Task: estimate the rev-vdW-DF2 result for Al(hfac)(CH3) adsorbed on Al/Cu-terminated θ-CuAl2(101) (hfac: hexafluoroacetylacetonate).
Answer: shortest bond from adsorbate Al to surface Cu 2.41 Å, shortest bond from adsorbate Al to surface Al 2.97 Å, shortest bond from adsorbate O to surface Al 1.96 Å, shortest bond from adsorbate C to surface Al 2.15 Å, Al-C bond length within the adsorbate 1.95 Å and longest Al-O bond length within the adsorbate 1.89 Å